Calculated properties

Ba1 O3 Re1 (space group C2/m), (201) slab
functional: r²SCAN
surface energy: 0.58 J/m²

C2 N2 V1 Y3 (space group P63/mmc), double counting: fixed, bands: r2scan, kelvin: 600
functional: r2SCAN+DMFT at 600 K with a fixed double counting
magnetic ions' share of the states at the poorer edge of the gap by DMFT, taken as 0 if there is no gap or a wide band sets it: 0.00 %

Pt3 Si1 Y2 (space group P63/mmc)
functional: r²SCAN
net magnetic moment: 0.00 μB per atom

Ge3 S5 (space group C2221)
functional: r2SCAN+rVV10
net magnetic moment: 0.00 μB per atom

Hf2 Mn1 Zn3 (space group R-3m)
functional: r²SCAN
net magnetic moment: 0.13 μB per atom

B1 Ir1 Mn3 (space group Pm-3m)
functional: r²SCAN
bulk modulus: 129 GPa

CoGa2VTe6 (space group P-3m1)
functional: r2SCAN+rVV10
net magnetic moment: 0.00 μB per atom

Ca1 Mn1 O8 P2 (space group C2/m)
functional: r2SCAN+U
density: 3.41 g/cm³
energy above competing phases: -2 meV/atom

BiPd2ZrS6 (space group P21/m)
functional: r2SCAN+rVV10
volume: 21.5 Å³ per atom

GaTiO3 (space group C2/m)
functional: r2SCAN+U
formation energy: -2.67 eV per atom

Co2 Li1 Si1 (space group Fm-3m), (110) slab, NM calculation
functional: r²SCAN
surface energy: 2.27 J/m²

O19 Sr8 V6 (space group C2)
functional: r2SCAN+U
density: 5.15 g/cm³
energy above competing phases: 6 meV/atom

Ca3 Cu1 O6 Os1 (space group R-3c)
functional: HSE
calculated band gap: 2.14 eV

TiP3N6 (space group Pca21)
functional: r2SCAN+rVV10
net magnetic moment: 0.00 μB per atom

Sr2Lu2O5 (space group Pnma)
functional: r²SCAN
formation energy: -3.40 eV per atom

Ag3InHfO5 (space group P4mm)
functional: r²SCAN
remark: the magnetic order is undecided
largest atomic moment: 0.25 μB
magnetisation: 0.06 T
size of the spin polarisation at Fermi level: 71 %
lead of parallel spins over the best other order: 1 meV per magnetic atom

Bi1 Ir2 O7 (space group P4122)
functional: r2SCAN+rVV10
density: 9.19 g/cm³
energy above competing phases: 77 meV/atom
cohesive energy: 4.66 eV/atom
states at Fermi level: 0.42 per eV per atom

B1 Fe1 Mn1 O4 (space group Pnma)
functional: r2SCAN+U
shear modulus: 77 GPa
Young's modulus: 199 GPa

FeCo2Pd3 (space group Cmmm)
functional: r²SCAN
largest atomic moment: 3.37 μB
magnetisation: 1.20 T
size of the spin polarisation at Fermi level: 58 %
lead of parallel spins over the best other order: 74 meV per magnetic atom

S4 Si1 Te1 (space group I4/mcm)
functional: r2SCAN+rVV10
density: 3.24 g/cm³
energy above competing phases: 271 meV/atom
cohesive energy: 3.38 eV/atom
states at Fermi level: 0.03 per eV per atom

Fe16Al4Ge3O32 (space group P1)
functional: HSE
density: 5.01 g/cm³
energy above competing phases: 43 meV/atom

BaZrSeS2 (space group Pnma)
functional: r2SCAN+rVV10
shear modulus: 34 GPa
Young's modulus: 86 GPa

Mn7 O18 Si2 (space group P42/mnm)
functional: r2SCAN+U
calculated band gap: 0.78 eV

Ba1 Mg2 Sb2 (space group P-3m1)
functional: r2SCAN+rVV10
shear modulus: 28 GPa
Young's modulus: 68 GPa

Cs2HgP (space group R-3m)
functional: HSE
calculated band gap: 1.71 eV

Hf2 Mo1 (space group C2/m)
functional: r²SCAN
density: 12.76 g/cm³
cohesive energy: 6.17 eV/atom
states at Fermi level: 0.827 per eV per atom

O6 Sn2 Tc1 (space group P-31m)
functional: r²SCAN
largest atomic moment: 1.77 μB
magnetisation: 0.00 T
lead of parallel spins over the best other order: -11.9 meV per magnetic atom

Cs1 F20 H4 K2 N1 Si2 (space group P1)
functional: r²SCAN
formation energy: -2.34 eV per atom

Cd3 Ru1 Sn1 (space group R-3m)
functional: r2SCAN+rVV10
net magnetic moment: 0.00 μB per atom

B1 In2 (space group P-1), NM calculation
functional: r²SCAN
formation energy: 0.03 eV per atom

Mn7 Nb3 W3 (space group R3m)
functional: r²SCAN
density: 10.70 g/cm³
energy above competing phases: 55 meV/atom
cohesive energy: 5.04 eV/atom
states at Fermi level: 0.78 per eV per atom

Cl1 Cu1 O7 Pb2 Si2 (space group P4bm)
functional: HSE
Young's modulus in HSE06: 105 GPa
shear modulus: 41.5 GPa
bulk modulus in HSE06: 75 GPa
polycrystalline Poisson's ratio: 0.267